DFT results

Zn2CdMgSe4 (I-42m) by r2SCAN+rVV10 (remark: no self-trapped carrier was found) => hole self-trapping energy 0.00 eV
Na3ScF6 (sodium hexafluoroscandate) (R3) by r2SCAN => hole self-trapping energy 2.01 eV, energy of the self-trapped hole level above the valence band maximum 4.91 eV, hole hopping activation energy E_a 0.355 eV
ordered AlSb0.5P0.5 (I-42d) by r2SCAN+rVV10 (remark: no self-trapped carrier was found) => hole self-trapping energy 0.00 eV
MgCu2SiTeSe3 (Pmn2_1) by r2SCAN (remark: no self-trapped carrier was found) => hole self-trapping energy 0.00 eV
ZnMg2S3 (Cmc2_1) by r2SCAN+rVV10 (remark: no self-trapped carrier was found) => hole self-trapping energy 0.00 eV
Mg2Ge2As3P (C2) by r2SCAN (remark: no self-trapped carrier was found) => hole self-trapping energy 0.00 eV
NbCu2KS4 (Ama2) by r2SCAN (remark: no self-trapped carrier was found) => hole self-trapping energy 0.00 eV
S8O (cyclooctasulfur oxide) (Pca2_1) by r2SCAN+rVV10 => hole self-trapping energy 0.135 eV, energy of the self-trapped hole level above the valence band maximum 0.61 eV